First-principles data

Nb₂VSi₂ (space group #127), neutral C in an interstitial position (Cᵢ), calculated in a cell of 30 atoms; AM05; density of states within about 0.4 eV of the Fermi level: 0.703 states/eV per atom
Sc₆Zn₅Si (space group #65); r2SCAN+rVV10; density of states within about 0.4 eV of the Fermi level: 0.633 states/eV per atom
Ru₂Ni₅Ge₂Si₂ (space group #156), neutral Ru antisite on the Si site (Ru_Si) (11-fold site), calculated in a cell of 33 atoms; TPSS; density of states within about 0.4 eV of the Fermi level: 0.691 states/eV per atom
Y₂Mo₂O₇ (space group #227), Ca at the Y position (Ca_Y), substitution level 1/8; r²SCAN; density of states within about 0.4 eV of the Fermi level: 0.231 states/eV per atom; spin polarisation near the Fermi level: 99.94 %; net spin moment of the cell: 15 μB; largest spin moment on one atom: 1.289 μB
YMgZn11 (space group C2/m), middle pair; HSE06; density of states within about 0.4 eV of the Fermi level: 0.196 states/eV per atom
NbFeB₄ (space group #191), neutral O in an interstitial position (Oᵢ), calculated in a cell of 24 atoms; HSE06; density of states within about 0.4 eV of the Fermi level: 0.187 states/eV per atom
Co₂PdNi (space group #119), neutral Co vacancy (V_Co) (site 2 of 2), calculated in a cell of 32 atoms; GGA-PBEsol; density of states within about 0.4 eV of the Fermi level: 1.163 states/eV per atom; spin polarisation near the Fermi level: -68.60 %; net spin moment of the cell: 34.42 μB; largest spin moment on one atom: 1.878 μB
La₂IrPt₃Ga₄ (space group #115), neutral H in an interstitial position (Hᵢ), calculated in a cell of 30 atoms; GGA-PBEsol; density of states within about 0.4 eV of the Fermi level: 0.547 states/eV per atom
YV₆Sn₆ (space group #191), Sb at the Sn position (Sb_Sn) (6-fold site), substitution level 1/18; GGA-PBEsol; density of states within about 0.4 eV of the Fermi level: 0.646 states/eV per atom
Cu3Au-type TiPt₃, Sn at the Ti position (Sn_Ti), 12.5% Sn doping; MVS; density of states within about 0.4 eV of the Fermi level: 0.644 states/eV per atom
La₂Ti₁₃Se₁₂ (space group #12), long dopant–dopant distance; HSE06; density of states within about 0.4 eV of the Fermi level: 0.467 states/eV per atom
Pt₂Si (space group #189); LDA; density of states within about 0.4 eV of the Fermi level: 0.216 states/eV per atom